Calculated properties

At the r2SCAN ΔSCF on r2SCAN+rVV10 geometries level, an N atom (in C8H26N4Zr; bonded to H, 2 C and Zr; donating an H bond to O; one of 2 alike) of reacted Zr(NMe2)4 (turned into C8H26N4Zr (with H2 from the slab, on O)) on hydroxylated (001) surface of monoclinic HfO<sub>2</sub> with 7.6 bridging OH groups per nm² (adsorbate coverage of 0.95 per nm²) (remark: not checked against measurements; other products may be lower) shows a core-level N 1s binding-energy shift (relative to N bonded to 2 C and Zr in gaseous Zr(NMe2)4) of 1.69 eV, an initial-state part of the N 1s shift (relative to N bonded to 2 C and Zr in gaseous Zr(NMe2)4) of 2.13 eV and a final-state (screening) part of the N 1s shift (relative to N bonded to 2 C and Zr in gaseous Zr(NMe2)4) of -0.44 eV.

At the HISS level, a Ge–C defect pair (Ge<sub>Si</sub>–C<sub>Si</sub>) in low quartz (SiO<sub>2</sub>) (spin state with total moment 1 μB for defect charge +1 and 0 μB for defect charge 0) (remark: one vibration describes it poorly; such values missed their lab check) shows an effective phonon energy (charge +1, along the +1/0 configuration coordinate) of 28 meV, a Huang Rhys factor (charge 0, from the geometry of charge +1) of 42, an effective phonon energy (charge 0, along the +1/0 configuration coordinate) of 71 meV and an emission width at 0 K (electron capture at charge +1) of 0.54 eV.

At the RPBE on r2SCAN geometries level, Co at the Si position in TiSi (Pnma) (chemical potentials bounded by the elemental phases or spontaneous vacancy formation, competing compounds not considered) (remark: not checked against measurements) shows a solution energy (Ti-rich, Co from bulk Co) of -0.45 eV and a solution energy (Si-rich, Co from bulk Co) of 1.03 eV.

At the r2SCAN level, an O atom (neighbours Ga at 1.79 Å (which has 4 O), Ga at 1.83 Å (4 O), In at 2.08 Å (5 O)) in a-In-Ga-O (cation ratio In:Ga = 1:2) (quenched sample no. 7, free of defects) (remark: not checked against measurements; a learned potential made the glass) shows an initial-state O 1s binding-energy shift (relative to its element's mean in the defect-free film) of 0.55 eV.

At the HSE06 level, Ca on Ga's site next to Ti on Ga's site in β-Ga2O3 (C2/m) (in its lowest form at each charge) (remark: not checked against measurements) shows a transition level above valence band (+1/0) of 0.49 eV, a pressure coefficient of the transition level's height above the valence band (+1/0) of -5 meV/GPa and a pressure coefficient of the transition level's depth below the conduction band (+1/0) of 52 meV/GPa.

At the DD-r2SCAN level, a vacancy–Ag defect pair (V<sub>O</sub>–Ag<sub>Zn</sub>) in ZnO (spin state with total moment 1 μB for defect charge +2 and 0 μB for defect charge +1) (remark: the carrier changes its orbital on the way; such barriers missed their lab check, and real ones can be far lower) shows a classical capture barrier from the configuration-coordinate curves (electron capture at charge +2) of 1.80 eV, a Marcus capture barrier (electron capture at charge +2) of 0.91 eV and a Marcus capture barrier (hole capture at charge +1) of 0.02 eV.

According to rev-vdW-DF2, Cu(P(CH3)3)Cp adsorbed on Al-terminated θ-CuAl2(001) precovered with 3.3 (Cp) per nm² (periodic surface cell of 1.83 square nanometres) (remark: the search may have missed a lower arrangement of the layer) has a net Bader charge on the adsorbate of 0.01 e, a work function change on adsorption of -0.18 eV and a highest harmonic wavenumber of the adsorbate of 3149 cm-1.

According to r2SCAN molecular dynamics, one impact of a neutral 50 eV Ar atom on half-monolayer O on Mo(110), (2×1) structure with O in threefold-coordinated hollow sites (along the surface normal, aimed 0.1 Å off the outermost atom (O), line of flight 0.10 Å from O located 1.1 Å above the top and 1.65 Å from Mo at the top, substrate at 0 K) (remark: not checked against measurements; one trajectory, not a mean) has a number of the slab's bonds left broken (between the atoms that remain, after relaxing) of 18 and a number of new bonds in the slab (between the atoms that remain, after relaxing) of 22.

At the RPBE on r2SCAN+rVV10 geometries level, a PbZr<sub>0.5</sub>Ti<sub>0.5</sub>O<sub>3</sub>(001) thin-film capacitor (polar tetragonal P4mm phase) with Rh-terminated RhAl(001) electrodes at zero bias (short circuit) (17 cation planes thick, ending in (Zr,Ti)O2, ordered alloy, CsCl-type RhAl strained to fit the film, abrupt single-domain model) (remark: not checked against measurements; the electrode is strained by up to 5.2%; carriers spilled into the film in r2SCAN+rVV10, so barriers and fields reflect a pinned band edge, not the interface) shows an out-of-plane electric field in the film (negative if it opposes the polarization) of -4.0 MV/cm.

At the LDA on r2SCAN+rVV10 geometries level, a shorted capacitor of polar (Pca21) Hf0.5Zr0.5O2 (001) between N-ended TiN(111) electrodes (8 cation planes thick, ordered alloy, rock-salt TiN strained to fit the film, abrupt single-domain model, polarization counted from cubic fluorite, with 1 O added for each outermost cation at its top interface) (remark: not checked against measurements; an electrode reconstructed; sensitive to spin) shows a difference between the polarities in the two interfaces' mean electron barrier (polarized up minus down) of -1.72 eV.

According to r2SCAN, an added Ni atom in a-Si<sub>2</sub>N<sub>2</sub>O (0 charge state, average over supercells) (remark: not checked against measurements; a learned potential made the glass) has a barrier to migrate 10 Å from its lowest site of 2.36 eV.

According to ωB97M-V/C-PCM//B3LYP-D4, the wet-chemical step in which aqueous HF<sub>2</sub>⁻ breaks the Si-Cl bond on post-halogen-etch silicon (modeled as the cluster Si(SiH<sub>3</sub>)<sub>3</sub>-Cl) (plus 3 explicit H2O, etchant conc. 1 M, proceeding associatively) (remark: this method missed its lab check; no saddle was found, so a constrained structure stands in for it) has a Gibbs energy of the second transition state relative to the separated reactants (Si-Cl breaks, 25 °C) of -15.5 kJ/mol.

At the r2SCAN+rVV10//rev-vdW-DF2 level, the reaction Rh(PF3)* → Rh* + PF3* on Si-terminated MnP-type RhSi(011) (axes b < a < c) precovered with 15.2 Si per nm² (1.58 nm² cell) (remark: the same calculation in rev-vdW-DF2 missed its lab check on clean surfaces' barriers; the surface itself rearranges; only an estimate, as no saddle converged) shows an activation barrier from the adsorbed reactant of 1.75 eV and a reverse activation barrier from the separately adsorbed products of 0.05 eV.

According to TASK on r2SCAN+rVV10 geometries, a hexagonal wurtzite Al<sub>0.67</sub>Sc<sub>0.33</sub>N(0001) slab between the Ti-terminated (111) surfaces of two TiN electrodes shorted together (8 cation planes thick, ordered alloy with zigzag chains of the rarer cation, rock-salt TiN strained to fit the film, single domain, with Y in place of all the outermost cations at its top interface, polarized away from the top interface) (remark: the same calculation in HSE06 missed its lab check; the electrode is strained by up to 5.6%; carriers spilled into the film in r2SCAN+rVV10, so barriers and fields reflect a pinned band edge, not the interface) has an electron barrier (interface that the polarization points away from) of -0.73 eV, an electron barrier (interface that the polarization points toward) of 2.22 eV, a hole barrier (interface that the polarization points away from) of 4.90 eV and a hole barrier (interface that the polarization points toward) of 1.95 eV.

At the HSE06 on r2SCAN geometries level, an O atom (bonded to 2 In, 1 Ga and 1 Zn; 3.04 Å from the defect) at an O vacancy holding one H (charge -1; as H on metal; the missing O was bonded to 2 In and 2 Zn; nearest metals Zn at 1.7 Å, Zn at 1.9 Å, In at 2.4 Å, Zn at 2.5 Å and Ga at 3.2 Å) in In-Ga-Zn oxide (amorphous, 3:1:1 metal atomic ratio) (remark: such values missed their lab check; a learned potential made the glass; it may ionize in a larger cell; metals trap two of the electrons, and in HSE06 such forms are almost never as stable as charge +1; includes a lasting rearrangement of the glass) shows a quadrupole coupling C_Q of ¹⁷O of 2.07 MHz.

According to HSE06 on r2SCAN geometries, an O atom (of a hydroxyl; neighbours Ga at 1.94 Å (which has 4 O), Zn at 2.04 Å (4 O), Zn at 2.10 Å (4 O); H at 0.983 Å; 0.98 Å from the defect) at interstitial H (charge -1; as a hydroxyl; nearest metals Ga at 2.3 Å, Zn at 2.4 Å, Zn at 2.6 Å, Zn at 2.7 Å and Zn at 3.0 Å) in a-Ga-Zn-O (cation ratio Ga:Zn = 1:2) (remark: such values missed their lab check; a learned potential made the glass; metals trap two of the electrons, and in HSE06 such forms are almost never as stable as charge +1; includes a lasting rearrangement of the glass) has a quadrupole coupling C_Q of ¹⁷O of -5.24 MHz and a field-gradient asymmetry η of 0.44.

According to binary-encounter-Bethe (BEB) theory on G0W0 levels//ωB97X-D3(BJ), gaseous GaCl(AsH3) (name: (arsine)chlorogallium) (remark: not checked against measurements) has an electron energy at the peak of the ionization cross section of 61 eV.

At the PBEsol ΔSCF on HSE06 geometries level, a C atom (bonded to 4 Si at 1.89 to 1.90 Å; 3.2 Å from the defect's centre; 3.2 Å into the 4H-SiC from the interface at the C face (000-1) of 4H-SiC) at interstitial H (charge +1; 2.3 Å into the 4H-SiC from the interface at the C face (000-1) of 4H-SiC) in a stack of N-incorporated SiO<sub>2</sub> on the polar surfaces of 4H-SiC (remark: atoms' shifts narrowly missed their lab check; one small model of the interface) shows a core-level C 1s binding-energy shift (relative to the mean line inside the 4H-SiC without the defect) of 0.42 eV, an initial-state part of the C 1s shift (relative to the mean line inside the 4H-SiC without the defect) of 0.44 eV and a final-state (screening) part of the C 1s shift (relative to the mean line inside the 4H-SiC without the defect) of -0.02 eV.

According to r2SCAN, RuO<sub>2</sub> (P4<sub>2</sub>/mnm) (rutile-type, [010] shear of (001) planes, otherwise stress-free) has a strain normal to the plane (at 21% shear strain) of 0.0 %, a strain normal to the plane (at 24.5% shear strain) of -0.1 %, a strain normal to the plane (at 28% shear strain) of -0.3 %, a strain normal to the plane (at 31.5% shear strain) of -0.6 %, a strain normal to the plane (at 33.7% shear strain) of -1.0 % and a strain normal to the plane (at 35% shear strain) of -1.3 %.

At the r2SCAN level, Cl at an interstitial site in Ti<sub>2</sub>N (P4<sub>2</sub>/mnm) (most stable site, Cl replaces N and kicks it off its lattice site, Cl bonded to 6 Ti, displaced N off-lattice) shows a Bader charge of Cl of -1.52 e and a Bader volume of Cl of 17.1 Å³.

At the harmonic transition-state theory on rev-vdW-DF2 level, bond scission in adsorbed CH<sub>3</sub>CH<sub>2</sub>CHC yielding CH<sub>3</sub>CHCHC* + H* on the Si/Ti-terminated (131) plane of the C54 polymorph of TiSi<sub>2</sub> (Miller indices for a < b < c) (remark: this method missed its lab check on barriers) shows a log10 of the forward rate constant in s⁻¹ (200 °C) of 10.4, a log10 of the forward rate constant in s⁻¹ (300 °C) of 11.0, a log10 of the forward rate constant in s⁻¹ (400 °C) of 11.3 and a log10 of the backward rate constant in s⁻¹ (300 °C, per site at unit coverages) of 10.0.

According to HSE06, Zn on Hf's site near the interface of amorphous HfO2 on amorphous In3GaZn2O8 (0.9 Å into the amorphous HfO2 from interface 2, at a site bonded to 8 O) (remark: one site in one model; includes a wider rearrangement of the stack; involves a charge at which the stack's own anions bond to each other; this method missed its lab check; includes rebonding) has a mass-weighted displacement ΔQ between the charge states (0/-2) of 18.2 amu^½ Å.

At the LAK on r2SCAN geometries level, an O atom (bonded to 1 Ga and 3 Zn; 3.84 Å from the defect) at interstitial H (charge +1; as a hydroxyl; nearest metals Zn at 2.6 Å, Ga at 2.8 Å, In at 2.8 Å, In at 2.8 Å and Ga at 2.9 Å) in In-Ga-Zn oxide (amorphous, 2:1:3 metal atomic ratio) (remark: such values missed their lab check; a learned potential made the glass; includes a lasting rearrangement of the glass) shows a quadrupole coupling C_Q of ¹⁷O of -3.67 MHz.

According to BEEF-vdW on rescaled rev-vdW-DF2 geometries, B at a subsurface interstitial site of Ru(10-10) (1.4 B/nm², most stable site at a depth of 2.15–4.3 Å) (remark: the same calculation in rev-vdW-DF2 missed its lab check on pure metals) has an absorption energy (B taken from gaseous BH3 minus 3/2 H2, negative if exothermic) of 0.00 eV and an energy relative to B on the surface of 1.10 eV.